Calculated properties

amorphous SiO2 with 4.1 F per nm², etch step (*O)2SiF2 + ClF3(g) → (*O)SiF3 + *OClF2 (ClF3 breaking the Si-O back bond; once the site has reacted with 1 HF), at the Si that starts bonded to F at 1.56, F at 1.57, O at 1.60 and O at 1.60 Å, whose 1.60 Å bond breaks, 1.45 nm² cell; RPBE//r2SCAN+rVV10 (remark: not checked against measurements; one patch of a glass that a learned potential made; one site of one small amorphous model; the surface is metastable, as it has a lower form); adsorption energy before reaction (negative if bound): 0.31 eV; reaction energy (from the separated reactants to the product): 0.32 eV; reaction energy (from the separated reactants to the product, at the best site found): -0.05 eV
F-terminated Si(111), reaction H(g) + F* → HF(g) (abstraction by a radical) at a surface Si atom, 1.15 nm² simulation cell; HSE06-D3(BJ)//r2SCAN+rVV10 (remark: not checked against measurements); adsorption energy before reaction (negative if bound): -0.01 eV; reaction energy (from the separated reactants to the adsorbed products, before desorption): -0.59 eV; desorption energy of the gaseous product: 0.24 eV